Calculated properties

With DFT (LDA), we obtain for Mg$_{4}$LaY (F$\bar{4}$3m) (-4.5% biaxial strain parallel to (110)) a N(E) within ~0.2 eV of E$_{F}$ of 1.020 states/eV per atom.

Calculations on BaCuNiGa (R3m) with DFT (r2SCAN) yield a N(E) within ~0.2 eV of E$_{F}$ of 0.701 states/eV per atom, an avg. Fermi velocity v$_{F}$ of 4.195 10⁵ m/s, an intraband plasma frequency ω$_{p}$ (isotropic average) of 4.438 eV, a Drude plasma frequency for light polarized in the basal plane of 5.090 eV, a Drude plasma energy ħω_p along the c axis of 2.695 eV and a mean ρ$_{0}$ × λ over crystal directions of 12.93 10⁻¹⁶ Ω m².

Calculations on PtNi$_{5}$ (P4/mmm) (in the unit cell of CoNi$_{5}$) with WC yield a N(E) within ~0.2 eV of E$_{F}$ of 1.558 states/eV per atom, a spin polarization near E$_{F}$ of -71.23 % and a largest on-site spin moment of 0.676 μB.

Calculations on CsCl-type IrAl (-1.5% strain applied along the [001] axis) with hybrid DFT (HSE06) yield a N(E) within ~0.2 eV of E$_{F}$ of 0.146 states/eV per atom, an energy relative to the unstrained structure of 3.660 meV/atom and a uniaxial tensile stress (negative in compression) of -5.782 GPa.

With DFT (PBEsol), we obtain for MgNi3S4 (P-43m) a N(E) within ~0.2 eV of E$_{F}$ of 0.810 states/eV per atom.

With r2SCAN+SOC, we obtain for MgFePt2 (P4/mmm) (+0.5% biaxial strain in the (001) plane) a N(E) within ~0.2 eV of E$_{F}$ of 0.512 states/eV per atom, a largest on-site spin moment of 3.353 μB and a maximum absolute site-resolved orbital moment m$_{orb}$ of 0.058 μB.

Calculations on Ag$_{2}$Fe$_{2}$SeTe$_{3}$ (C2) with hybrid DFT (HSE06) (remark: not the ground state) yield a N(E) within ~0.2 eV of E$_{F}$ of 0.395 states/eV per atom, a spin polarization near E$_{F}$ of 38.08 % and a largest on-site spin moment of 3.729 μB.

Calculations on V2MoPd (P4/mmm) with DFT (PBEsol) yield a N(E) within ~0.2 eV of E$_{F}$ of 1.133 states/eV per atom, an avg. Fermi velocity v$_{F}$ of 2.867 10⁵ m/s, a VRH shear modulus G of 72.80 GPa, an isotropic Young's modulus in the Voigt–Reuss–Hill (VRH) scheme of 196.7 GPa, an elastic stiffness constant C$_{11}$ of 328.5 GPa and an elastic stiffness constant C$_{12}$ of 182.1 GPa.

With hybrid DFT (HSE06), we obtain for φ-AgIn2 (I4/mcm) (at 0.5 GPa) a N(E) within ~0.2 eV of E$_{F}$ of 0.322 states/eV per atom.

Calculations on 1T-TiS$_{2}$ (shear strain of +2.25% between the [11$\bar{2}$0] and [1$\bar{1}$00] directions) with vdW-DF-cx yield a N(E) within ~0.2 eV of E$_{F}$ of 0.183 states/eV per atom, an avg. Fermi velocity v$_{F}$ of 3.035 10⁵ m/s, an energy relative to the unstrained structure of 1.779 meV/atom and a shear stress of 1.359 GPa.

Calculations on SrCa$_{3}$Ge$_{4}$ (Cm) (-2% strain applied along the [100] axis) with DFT (r2SCAN) yield a N(E) within ~0.2 eV of E$_{F}$ of 0.354 states/eV per atom, an energy relative to the unstrained structure of 2.843 meV/atom and a uniaxial tensile stress (negative in compression) of -1.836 GPa.

Calculations on La$_{4}$O (Pm$\bar{3}$m) (-2.4% biaxial strain parallel to (110)) with HISS yield a N(E) within ~0.2 eV of E$_{F}$ of 0.936 states/eV per atom, an energy relative to the unstrained structure of 8.804 meV/atom and a mean in-plane stress σ$_{∥}$ (positive = tensile) of -2.223 GPa.

Calculations on CuIrGa$_{2}$ (Fm$\bar{3}$m) with r2SCAN+rVV10 yield a N(E) within ~0.2 eV of E$_{F}$ of 0.376 states/eV per atom and an avg. Fermi velocity v$_{F}$ of 8.408 10⁵ m/s.

With GAM, we obtain for Sn3InO (Pm-3m) (+2% biaxial strain in the (001) plane) a N(E) within ~0.2 eV of E$_{F}$ of 0.399 states/eV per atom, an energy relative to the unstrained structure of 4.976 meV/atom and a mean in-plane stress σ$_{∥}$ (positive = tensile) of 1.752 GPa.

With hybrid DFT (HSE06), we obtain for ZrPtS$_{3}$Te (P3m1) (in the unit cell of ZrHfS$_{3}$Te) a N(E) within ~0.2 eV of E$_{F}$ of 0.153 states/eV per atom.

Calculations on Co2Si (Fm-3m) with hybrid DFT (HSE06) yield a N(E) within ~0.2 eV of E$_{F}$ of 0.510 states/eV per atom, a spin polarization near E$_{F}$ of -68.88 % and a largest on-site spin moment of 0.751 μB.